Simulation summary

F at the Σ3 (112)[1-10] symmetric tilt grain boundary of bcc Mo, one impurity atom per 0.73 nm² | RPBE (remark: the same calculation in r2SCAN missed its lab check) | segregation energy from a substitutional site in bulk Mo (negative if bound) (most stable site): -0.67 eV
gas-phase reaction Al(CH3)3 + Si(OH)2(OSiH3)2 → Al(OSi(OH)(OSiH3)2)(CH3)2 + CH4, second reactant: a molecular model of a geminal silanol; surface modeled: silica | PW6B95-D3(BJ)//ωB97X-D3(BJ) (remark: not checked against measurements; the new group bends back onto the metal, which a surface may not allow) | reaction enthalpy at 298 K: -187.6 kJ/mol
amorphous Al2O3 surface with an OH density of 7.2 nm⁻², reaction AlMe3 → AlMe2* + Me* (AlMe3 = trimethylaluminium) at a full inhibitor layer of (dimethylamino)trimethylsilane (bound by SiMe3(NMe2) + H* → SiC3H9* + C2H7N; 2.7 per nm²), less one molecule per cell,, 1.11 nm² periodic slab model | rev-vdW-DF2//r2SCAN+rVV10 (remark: not checked against measurements; one patch of a glass that a learned potential made; the slab has a lower form) | reaction energy (from the separated reactants to the adsorbed products): 0.18 eV
amorphous InGaZnO_x (In/Ga/Zn molar ratio 1/3/6), Ga atom (neighbours O at 1.85, 1.92 and 1.92 Å; H at 1.56 Å; nearest metal Zn at 2.82 Å; 1.56 Å from the defect) at an O vacancy holding one H (charge -1; as H on metal; the missing O was bonded to 1 Ga and 3 Zn; nearest metals Ga at 1.7 Å, Zn at 2.0 Å, Zn at 2.7 Å, Zn at 3.1 Å and Zn at 3.2 Å) | HSE06 on r2SCAN geometries (remark: such values missed their lab check; a learned potential made the glass; it may ionize in a larger cell; metals trap two of the electrons, and in HSE06 such forms are almost never as stable as charge +1) | quadrupole coupling C_Q of ⁷¹Ga: -20.2 MHz | field-gradient asymmetry η: 0.20
gas-phase dissociation IrCp(NMe3)⁻ (rearranged) → Ir(NMe3) + Cp⁻ | ωB97M-V//ωB97X-D3(BJ) (remark: not checked against measurements) | dissociation energy at 0 K: 1.77 eV
Ruddlesden-Popper Ba3Zr2O7, (001) film at 0% biaxial strain, space group Cmcm, the ideal Ruddlesden-Popper cell's axes a ≤ b, single domain at 0 K and fixed strain | LDA (remark: not checked against measurements; functionals give different space groups) | mean static permittivity: 39.8 | static permittivity normal to the film: 24.2 | static permittivity along a: 47.6 | static permittivity along b: 47.6 | static permittivity along c: 24.2
gaseous In(OH)2, name: dihydroxoindium | binary-encounter-Bethe (BEB) theory on Hartree-Fock orbitals with an ωB97M-V threshold (remark: not checked against measurements) | total electron-impact ionization cross section at 70 eV: 7.31 Å² | total electron-impact ionization cross section at 100 eV: 7.46 Å² | total electron-impact ionization cross section at 200 eV: 6.47 Å² | total electron-impact ionization cross section at 500 eV: 4.14 Å² | total electron-impact ionization cross section at 1000 eV: 2.61 Å²
zinc oxide in P63mc, magnesium replacing zinc at the prismatic stacking fault on the (11-20) plane, 1/2[1-101] shift, net charge 0 in units of the elementary charge | r2SCAN | Bader charge of Mg (on the site nearest the fault plane): 1.74 e | distance from Mg to its nearest atom (on the site nearest the fault plane): 1.943 Å | Bader charge of Mg (far from the fault): 1.74 e | distance from Mg to its nearest atom (far from the fault): 1.961 Å | relaxation volume (far from the fault): 0.0 Å³
amorphous InGaZnO_x (In/Ga/Zn molar ratio 2/3/1), O atom (bonded to 3 Ga; 3.64 Å from the defect) at an O vacancy holding one H (charge -1; as H on metal; the missing O was bonded to 1 In, 2 Ga and 1 Zn; nearest metals Zn at 1.5 Å, Ga at 1.8 Å, Ga at 2.1 Å, Zn at 2.6 Å and In at 3.6 Å) | r2SCAN (remark: not checked against measurements; a learned potential made the glass; metals trap two of the electrons, and in HSE06 such forms are almost never as stable as charge +1; without the cell's charged background, about 0.2 eV higher per unit of positive charge; with the core hole its sign may differ) | initial-state O 1s binding-energy shift (relative to its element's mean in the defect-free film): 0.05 eV | initial-state O 1s binding-energy shift (relative to the same atom without the defect): -0.44 eV
intact Si–O bond close to the interface between amorphous SiO2 and the amorphous InGaZnO4 beneath it (model 2), 2.1 Å into the amorphous SiO2 from interface 1, total charge 0, reaction: Si-O + H2 → Si-H + H-O | r2SCAN + transition-state theory with a kT/h prefactor (remark: one path at one site in one model; may include a change elsewhere in the stack; not checked against measurements) | log10 of the zero-point-corrected reverse rate per second (at 125 °C): 2.1 | log10 of the zero-point-corrected reverse rate per second (at 400 °C): 6.8
splitting of chemisorbed NiCl2 into adsorbed NiCl and a chlorine adatom on Si-terminated NiSi2(111) | harmonic transition-state theory on r2SCAN+rVV10//rev-vdW-DF2 (remark: the same calculation in rev-vdW-DF2 missed its lab check on barriers; it probably has a faster way to split) | log10 of the forward rate constant in s⁻¹ (200 °C): 13.0 | log10 of the forward rate constant in s⁻¹ (300 °C): 12.9 | log10 of the forward rate constant in s⁻¹ (400 °C): 12.8 | log10 of the backward rate constant in s⁻¹ (300 °C, per site at unit coverages): 3.3 | log10 of the reaction probability per collision from the gas (300 °C): 0.0
bare Cu(111), methanesulfonic acid adsorbed, 0.88 nm² cell | rev-vdW-DF2//r2SCAN+rVV10 (remark: this method missed its lab check on desorption) | molecular adsorption energy (negative if bound): -0.50 eV
an isolated pair of neutral Mn and Tl atoms, lowest electronic state found, head-on collision, by centre-of-mass energy | scalar-relativistic LDA (remark: not checked against measurements) | distance of closest approach (at 300 eV): 0.884 Å | distance of closest approach (at 1000 eV): 0.655 Å | distance of closest approach (at 3000 eV): 0.4744 Å
proton bonded to O at the 180° domain wall on (010) in polar orthorhombic (Pca2₁) HfO2, +1 charge state, 4-coordinated O site, defect position (0.25, 0.25, 0.25) in the nonpolar parent cell, 1 defect/53 Å² of wall, tetragonal mode changing sign across the wall with polar layers in register, local Pbca structure | r2SCAN on r2SCAN+rVV10 geometries (remark: not checked against measurements; the proton changes its anion as the wall passes; a lower form on the path isn't counted; uncorrected for its images' field, which can attract the wall) | binding energy to the wall (positive if they attract): 0.247 eV
Si44N62H26 supercell representing amorphous SiN:H with 20 at% H, one CO molecule, bottleneck in one glass cell, ring composition 9 Si + 9 N, center-to-nearest-atom distance 1.26 Å in the unperturbed host, shortest contact r(O···H) = 2.07 Å | rev-vdW-DF2 on r2SCAN+rVV10 geometries (remark: not checked against measurements; the glass is a bond-switching model; for the intact gas, which may also react with the glass) | barrier to permeation (highest point of the easiest path through the glass, relative to the free gas): 1.93 eV | barrier to diffusion (highest point of the easiest path through the glass, relative to the lowest site): 1.88 eV
magnesium plumbide in Pnma, r²SCAN meta-GGA geometry, axes labelled c, a, b from longest to shortest | r2SCAN + spin-orbit coupling + Boltzmann transport with a constant mean free path (remark: the same calculation in r2SCAN missed its lab check; a component's sign depends on the scattering that is assumed) | ordinary weak-field Hall coefficient at 295 K (negative if electron-like) (field along a): 0.904 ×10⁻¹⁰ m³/C | ordinary weak-field Hall coefficient at 295 K (negative if electron-like) (field along b): -17.4 ×10⁻¹⁰ m³/C | ordinary weak-field Hall coefficient at 295 K (negative if electron-like) (field along c): -5.88 ×10⁻¹⁰ m³/C | ordinary weak-field Hall coefficient at 295 K (negative if electron-like) (averaged over directions): -7.46 ×10⁻¹⁰ m³/C
ScF3(100) at its fivefold site, top Sc atom (originally bonded to 5 F) carrying 2 Me2amd (the surface has 2 F fewer; Me2amd = N,N'-dimethylacetamidinate), in-plane supercell area: 1.62 nm2 | r2SCAN+rVV10 (remark: a state may be metastable; crowded by its periodic images) | Bader charge of the Sc atom: 2.25 e | total Bader charge of the ligands: -1.20 e | outward displacement of the Sc atom: 0.42 Å | length of the Sc atom's shortest bond to the surface: 2.05 Å | number of the Sc atom's remaining bonds to the surface: 5
amorphous Ga-Zn oxide (Ga:Zn = 1:1), Ga atom (bonded to 4 O; 3.64 Å from the defect) at interstitial H (charge -1; as H on metal; nearest metals Zn at 1.7 Å, Zn at 1.8 Å, Ga at 2.5 Å, Zn at 3.1 Å and Ga at 3.3 Å) | HSE06 on r2SCAN geometries (remark: such values missed their lab check; a learned potential made the glass; usually not the lowest form at this charge) | quadrupole coupling C_Q of ⁷¹Ga: -11.8 MHz
HfCl4 adsorbed on GaAs(100)-(2×2), ending in As dimers with one H each, coverage 0.78 per nm², intact | r2SCAN+rVV10 | net Bader charge on the adsorbate: -0.15 e | vacuum level shift on adsorption: 0.64 eV
oxidative addition Pt(CH3)2(CO)(g) + HCl(g) → PtH(CH3)2Cl(CO)(g) | PW6B95-D3(BJ)//ωB97X-D3(BJ) (remark: the same calculation in ωB97M-V missed its lab check on transition metals' reaction enthalpies; a species has a lower, rearranged form) | reaction enthalpy at 298 K: -34.5 kJ/mol
zinc interstitial in amorphous Ta50Si20N30, inserted into the largest voids, then relaxed, average over sites | r2SCAN (remark: a learned potential made the glass) | Bader charge of Zn (at the easiest hop's saddle): -0.26 e | Bader volume of Zn (at the easiest hop's saddle): 14.4 Å³ | magnetic moment of Zn (at the easiest hop's saddle): 0.0 μB | distance from Zn to its nearest atom (at the easiest hop's saddle): 2.25 Å
MoO2(NH3)Cl2_ads → MoO2Cl2_ads + NH3_ads on Mo2N(001) (β phase, Mo/N surface termination) | optB88-vdW//rev-vdW-DF2 (remark: the same calculation in rev-vdW-DF2 missed its lab check) | activation barrier from the adsorbed reactant: 0.87 eV
diamond cubic silicon in Fd-3m, Cl interstitial (Cl_i), lowest-energy structure on the migration pathway | PBEsol (remark: the same calculation in r2SCAN missed its lab check) | lowest principal value of the elastic dipole (positive if it expands the crystal) (charge +1, Fermi level at the valence band top): 4.5 eV | middle principal value of the elastic dipole (positive if it expands the crystal) (charge +1, Fermi level at the valence band top): 5.8 eV | highest principal value of the elastic dipole (positive if it expands the crystal) (charge +1, Fermi level at the valence band top): 23.4 eV
cubic diamond (carbon), substitutional F atom (F_C), +1 charge state, excluding phonon scattering by free carriers | r2SCAN + T-matrix and Boltzmann transport (remark: this method missed its lab check on dopants that give free carriers) | lattice thermal conductivity at 300 K (1e17 defects/cm³): 2320 W/(m K) | lattice thermal conductivity at 300 K (1e18 defects/cm³): 2200 W/(m K) | lattice thermal conductivity at 300 K (1e19 defects/cm³): 1590 W/(m K) | lattice thermal conductivity at 300 K (1e20 defects/cm³): 652 W/(m K)
low-density amorphous structure of InGaZnO4 at 4.75 grams per cubic centimetre, O atom (bonded to 2 Ga and 1 Zn at 1.86 to 1.98 Å), sample 5, generated by quenching, no defect introduced | LAK on r2SCAN geometries (remark: such values missed their lab check; a learned potential made the glass) | quadrupole coupling C_Q of ¹⁷O: 4.01 MHz
ordered Hf0.5Zr0.5O2 in Pc, Si-vacancy pair (Si_Hf–V_O), polar orthorhombic phase, alternating Hf/Zr (001) layers, charge state -2, O site coordinated by 2 Hf (2.04–2.13 Å) and 1 Zr (2.17 Å) | r2SCAN (remark: such values missed their lab check, which had only other elements; the frozen core may make Hf's shifts 10 to 20% too large) | initial-state Hf 4f binding-energy shift from the perfect crystal (one atom 2.8 Å from the defect's centre): -0.33 eV | initial-state Hf 4f binding-energy shift from the perfect crystal (one atom 4.0 Å from the defect's centre): -0.54 eV | initial-state Hf 4f binding-energy shift from the perfect crystal (one atom 4.4 Å from the defect's centre): -0.49 eV
Ca–Sn pair (neutral atoms, isolated), lowest unrestricted SCF solution located | scalar-relativistic MP2 (remark: unlike r2SCAN's) | net number of unpaired spins (1.1 Å apart): 0.00
breaking of the Si-N bond by F⁻(aq) in silicon nitride modeled as the cluster Si(NH2)F2-NH2, microsolvated by 3 extra waters, 1 mol/L etchant, associative route | ωB97M-V/C-PCM//B3LYP-D4 (remark: this method missed its lab check; the change with temperature is unreliable; ωB97M-V's Si-N barriers are far below those from measured etch rates) | log10 of the Eyring rate per bond in s⁻¹ (80 °C, 1 mol/L of etchant): 3.8
near-interface oxygen vacancy in a-HfO2/a-SiO2, 5.5 Å into the amorphous HfO2 from interface 1, total charge 0, reaction: the O vacancy + H2 → 2 H on its cations | r2SCAN (remark: one path at one site in one model; not checked against measurements) | forward barrier: 0.07 eV | reverse barrier: 2.27 eV | reaction energy (final less initial state): -2.19 eV
gas-phase dissociation PH2Me → PH2 + CH3 | r2SCAN-D4//ωB97X-D3(BJ) (remark: not checked against measurements) | bond dissociation energy at 0 K: 2.75 eV
sinoite (disilicon dinitride oxide), F-O pair (F_O–O_N), most stable configuration of each charge state | HSE06 (remark: the pair may not be bound; its two charges lie on unlike sites or axes; not checked against measurements) | transition level above the valence band top at a hydrostatic volume change of -1.5% (+2/0): 2.597 eV | transition level above the valence band top at a hydrostatic volume change of +1.5% (+2/0): 2.574 eV | transition level above the valence band top at -2% biaxial strain in the (001) plane (+2/0): 2.626 eV | transition level above the valence band top at +2% biaxial strain in the (001) plane (+2/0): 2.608 eV | transition level above the valence band top at -1% strain under uniaxial stress along [100] (+2/0): 2.556 eV | transition level above the valence band top at +1% strain under uniaxial stress along [100] (+2/0): 2.601 eV
W(110) (clean surface), C atom (in CO; bonded to O, and to 4 W of the surface) of reacted tricarbonyl(1,3-cyclohexadiene)ruthenium (split into C8H8O2Ru (on W) and CO (on W)), surface coverage 0.88 nm⁻² | RPBE ΔSCF on r2SCAN+rVV10 geometries (remark: not checked against measurements; other products may be lower) | core-level C 1s binding-energy shift (relative to C bonded to O and Ru in gaseous Ru(chd)(CO)3, after adding the adsorbate-free surface's work function): -3.29 eV